compound	symmetry	case	method	remark	result
HfCdF₆	-	(001) thin film, about 8 Å thick, with Cl for the outermost F	HSE12s	-	calculated band-gap energy 5.5 eV
ZnHg₃Cd₄S₈	Pm	-	HSE06 hybrid DFT	-	calculated largest energy gap near the Fermi level 1.429 eV; calculated occupied-unoccupied gap 1.429 eV
Ni₅Pt₆Mo	-	(001) thin film, about 11 Å thick ({110} on the underlying tetragonal axes), with Pd for the outermost Ni	HSE06 hybrid DFT	-	magnetic moment per atom 0.3 μB per atom
CaB₂NbO₆	R3̄	-	rev-vdW-DF2	-	density of states N(E) averaged over approximately E_F ± 0.4 eV 0.686 states/eV per atom
Lu₄CO₃	Pm3̄m	-	HSE06 hybrid DFT	-	mean atomic volume 13 Å^3/atom
CdHg2Se3	Cc	-	MACE-MPA-0+D3(BJ) (machine-learned potential)	-	mean atomic volume 29 Å^3/atom
Ba4SbSe2Br	I4/mmm	S substituting for Se, 1 in 8	r2SCAN meta-GGA	-	a 6.781 Å; cell length c 13.61 Å; average nearest-neighbor distance at the 6-coordinate dopant site 3.345 Å; per-atom volume change ΔV/V_0 -0.554 %
NbTaY₂Si₂	P4̄m2	neutral vacancy on the Y sublattice, 24-atom cell, from the pure elements	SevenNet-l3i5 (machine-learned potential)	-	E_form 3.4 eV
IrTaSi	Pnma	-	HSE12s	-	density of states N(E) averaged over approximately E_F ± 0.4 eV 0.188 states/eV per atom
ZrHf₅C₂N₄	P3̄m1	-	r2SCAN meta-GGA	-	a 3.242 Å; cell length c 15.83 Å
Ti2Ta2C3	P-1	-	r2SCAN meta-GGA	-	density of states N(E) averaged over approximately E_F ± 0.4 eV 0.329 states/eV per atom
GaB₄P₅	R3m	neutral vacancy on the B sublattice (site 3 of 4), 40-atom cell	v2-sregTM	-	density of states N(E) averaged over approximately E_F ± 0.4 eV 0.149 states/eV per atom
SiGe	Pnnm	Sb dopant on a Ge site, 1 in 16	DFT (PBEsol)	-	substitutional energy 0.9 eV
Ga₂Au₂MgSr	P3̄m1	-	OFR2	doubtful: it includes the strain energy of another functional's geometry	E_form -0.6 eV per atom
YTi2S4I	P4/mmm	-	DFT (PBEsol)	-	density of states N(E) averaged over approximately E_F ± 0.2 eV 0.495 states/eV per atom; VRH shear modulus G 30.98 GPa; Young's modulus (Voigt–Reuss–Hill average) 80.03 GPa; elastic stiffness constant C11 174.5 GPa; elastic stiffness constant C12 63.38 GPa; elastic stiffness constant C13 16.58 GPa
Ti2Ru4PtAl3	R3m	(11-20) surface, 4.3 Å film	r2SCAN meta-GGA	-	work function φ 4.7 eV
SnPd₅Mg₆	Immm	(010) face, 10.0 Å film	r2SCAN meta-GGA	-	mean distance to the closest neighbouring atom 2.700 Å; slab thickness d between the centres of the outermost atoms 9.703 Å; smallest interatomic separation 2.629 Å
Ba2Lu2O5	C2/m	-	HSE06 hybrid DFT	-	E_form -3.2 eV per atom
CuLaO₃	R3̄c	Cl dopant on a Cu site, 1 in 8	r2SCAN meta-GGA	doubtful	substitutional energy 4.7 eV
Sc₈As₃PSe₄	R3̄m	-	SevenNet-0 (machine-learned potential)	-	VRH shear modulus G 32.30 GPa; Young's modulus (Voigt–Reuss–Hill average) 84.83 GPa; elastic stiffness constant C11 113.4 GPa; elastic stiffness constant C12 50.40 GPa; elastic stiffness constant C13 59.22 GPa; elastic stiffness constant C33 118.6 GPa
TiAl3-type InPd₃	-	W dopant on an In site, 1 in 8	r2SCAN meta-GGA	-	a 4.067 Å; cell length c 7.657 Å; average nearest-neighbor distance at the 12-coordinate dopant site 2.752 Å; per-atom volume change ΔV/V_0 -0.916 %
Al₂CuNi	Fm3̄m	(110) face, 8.2 Å film	r2SCAN meta-GGA	-	density of states N(E) averaged over approximately E_F ± 0.2 eV 0.431 states/eV per atom
Pt2Al3	P-3m1	V substituting for Pt, 1 in 18	rev-vdW-DF2	doubtful: it includes the strain energy of another functional's geometry	substitutional energy 3.7 eV
Hf₂CaSrO₆	Imm2	In dopant on a Hf site, 1 in 6	r2SCAN meta-GGA	-	a 5.762 Å; unit-cell edge length b 8.063 Å; cell length c 5.749 Å; average nearest-neighbor distance at the 6-coordinate dopant site 2.138 Å; per-atom volume change ΔV/V_0 0.623 %
Cu₈Sb	-	(110) thin film, about 11 Å thick, with Ag for the outermost Cu	DFT-LDA	-	density of states N(E) averaged over approximately E_F ± 0.2 eV 0.333 states/eV per atom
AgC2N3	Pnma	Mg substituting for Ag, 1 in 8	DFT (PBEsol)	doubtful: the cell isn't fully relaxed	substitutional energy -2.2 eV
Au₂NbTa	Cmm2	-	r2SCAN meta-GGA	-	mean atomic volume 18 Å^3/atom
Bi₃SbTe₂	C2/c	(010) face, 13.9 Å film	DFT (PBEsol)	-	specific surface energy 0.3 J/m^2
YB	R3̄m	Cl dopant on a B site, 1 in 14	HSE06 hybrid DFT	-	density of states N(E) averaged over approximately E_F ± 0.4 eV 0.464 states/eV per atom
InPd₂	C2/m	(110) face, 11.1 Å film	DFT (PBEsol)	-	work function φ 4.5 eV
Ca₄N₂ClI	R3̄m	-	MS1	-	calculated largest energy gap near the Fermi level 2.748 eV; calculated occupied-unoccupied gap 2.748 eV
Mg2NiO4	Imma	Cu substituting for Ni, 1 in 4	DFT (PBEsol)	-	substitutional energy 1.6 eV